Computed values

r2SCAN+U gives the (011) face of KNa2CrO4 (I-42m, #121) a ΔE_ads(H2O) at a metal/metalloid cation site of -0.90 eV, a ΔE_ads(NH3) at a metal/metalloid cation site of -0.66 eV and a relative energy of adsorption ΔE_ad(H2O) − ΔE_ad(NH3) at a surface metal or metalloid ion of -0.23 eV.
G₀W₀@r2SCAN, with the vacuum from r2SCAN gives the (100) face of ZrSnO4 (Cmmm, #65) an EA (G0W0, most stable surface) of 4.52 eV and a G₀W₀ ionization energy (IE) of the lowest-energy facet of 8.88 eV.
r2SCAN+rVV10 gives Ni2SbTe2 (P63/mmc, #194) a crystal density of 7.88 g/cm^3, a formation energy with respect to competing phases of -29 meV atom⁻¹, a cohesive energy of the solid of 3.81 eV/atom and a density of states at the Fermi level of 0.43 per eV per atom.
r2SCAN meta-GGA gives the (11-20) face of BiScS3 (R3c, #161) a r2SCAN-calculated energy of nondissociative adsorption of H2 of -0.19 eV.
r2SCAN meta-GGA predicts that the (02-21) surface of Nd2Fe4Ir13 (R3m) has an E_surf of 2.17 J m⁻².
r2SCAN meta-GGA predicts that the (11-20) face of CdAlBiTe (R3m, #160) has an E_surf of 0.35 J m⁻².
r2SCAN meta-GGA predicts that Na2SiP2 (Ibam, #72) has a shear modulus of elasticity of 15 GPa and a Young's modulus E of 39 GPa.
r2SCAN meta-GGA gives WB26N27 (Cm, #8) a bulk modulus of 121 GPa.
r2SCAN+rVV10 gives KAg (R-3m, #166) a bulk modulus of 9 GPa.
the study of adsorption in HSE06 (starting from r2SCAN's structures) gives the (112) face of YRh3Sb (I4mm, #107) (remark: on one of two sides that nearly tie) a hydrogen adsorption energy calculated with the HSE06 hybrid functional of -0.934 eV.
r2SCAN+rVV10 gives NiGa2Te4 (P-3m1) a net spin moment of 0.00 μB/atom.
r2SCAN+rVV10 gives MnSb2Se4 (R-3m) a volume per atom of 25.4 Å^3/atom.
r2SCAN+rVV10 gives Sc2TiN (Immm) a volume per atom of 16.9 Å^3/atom.
r2SCAN+rVV10 gives the (10-10) face of Zr3Pd4 (R-3, #148) an E_surf of 1.91 J m⁻².
the study of a defect in DD-RSH-CAM (in r2SCAN+rVV10's lattice) predicts that an Ag-on-Sn antisite in Ag2SnTe2Se (Cmc21, #36) has a depth of the defect donor level below the conduction band edge (DD-RSH-CAM functional) of 0.70 eV, a DD-RSH-CAM acceptor ionisation energy of the defect, measured from the valence band edge of 0.76 eV and a DD-RSH-CAM depth of the defect's deepest level from the nearer band edge of 0.10 eV.
HSE06 hybrid DFT predicts that LuInO3 (P63cm, #185) has a calculated min. direct gap of 3.55 eV and a calculated band gap with SOC of 3.33 eV.
r2SCAN meta-GGA gives the (01-18) face of Zr3Ru4In (R-3m, #166) an E_vac − E_F of 4.26 eV.
r2SCAN meta-GGA gives the (100) face of CaYAl4 (F-43m, #216) an E_vac − E_F of 3.14 eV.
r2SCAN meta-GGA gives TiS (P4/nmm) a crystal density of 4.10 g/cm^3, a formation energy with respect to competing phases of 170 meV atom⁻¹, a cohesive energy of the solid of 5.30 eV/atom and a density of states at the Fermi level of 0.67 per eV per atom. As measured, TiS (hexagonal, P63/mmc) has a density of 4.46 g/cm³ (theoretical density).
r2SCAN meta-GGA gives the (11-21) surface of NiCuSb2 (P-3m1) (no spin) an E_vac − E_F of 4.66 eV.
r2SCAN meta-GGA gives AgMg2GaS4 (Pmn21) an electronic contribution to the dielectric constant from r2SCAN of 4.72.
r2SCAN meta-GGA gives the (100) face of MoRh2 (Pnma, #62) an E_surf of 2.78 J m⁻².
r2SCAN+rVV10 gives 1T-TiS2 a calculated difference between the minimum direct gap and the fundamental band gap of the freestanding monolayer of 0.33 eV, a monolayer ionization potential of 6.09 eV, a vacuum level offset ΔE_vac between the two sides of an isolated layer of 0.00 eV, a calculated bulk-to-monolayer band-gap widening of 0.16 eV and an isolated-layer net areal moment density m/A of 0 μB per nm².
r2SCAN+rVV10 predicts that Er5Pt2Bi (I4/mcm) has a crystal density of 12.05 g/cm^3, a formation energy with respect to competing phases of 8 meV atom⁻¹ and a density of states at the Fermi level of 0.69 per eV per atom.